Computed values

At the r2SCAN level, TiAuIn(210) in F-43m, cubic shows a work function of 4.14 eV.
According to r2SCAN, CaY2Ni2 in R-3m has a density of 4.15 g/cm³, a cohesive energy of 4.16 eV/atom and a states at Fermi level of 0.966 per eV per atom.
At the r2SCAN level, K2BiVO6 in Pnma, orthorhombic shows a calculated band gap of 1.86 eV.
At the r2SCAN level, Co7Ni in P-6m2, hexagonal shows a shear modulus of 96 GPa and a Young's modulus of 253 GPa.
At the Boltzmann equation in PET-MAD, on a structure that the potential relaxed and DFT didn't level, Zn3BeTe4 in P-43m, cubic (temperature: 300) shows a mean lattice thermal conductivity at 300 K by the Boltzmann equation in a learned potential of 19.80 W/(m K), a lattice thermal conductivity in its best direction at 300 K by the Boltzmann equation in a learned potential of 19.80 W/(m K), a lattice thermal conductivity in its worst direction at 300 K by the Boltzmann equation in a learned potential of 19.80 W/(m K), a ratio of the best direction's lattice thermal conductivity to the worst's at 300 K by the Boltzmann equation in a learned potential of 1.00, a mean lattice thermal conductivity with one isotope of each element at 300 K by the Boltzmann equation in a learned potential of 20.79 W/(m K) and a mean width of the phonons, as a share of their frequency, at 300 K by the Boltzmann equation in a learned potential of 0.69 %.
According to Meep, on r2SCAN+U with the gap of HSE06, CuTiO3 in Cc, monoclinic has a wire-grid extinction ratio at 193 nm of 47.7 dB and a wire-grid transmittance at 193 nm of 27 %.
At the r2SCAN level, AgCuO2 in C2/m, monoclinic shows an energy of formation of -0.48 eV/atom.
At the r2SCAN level, Na2SO3 in P-3, trigonal (element: S, hole: whole) shows a distance of the first peak above the first inflection of 0.5 eV.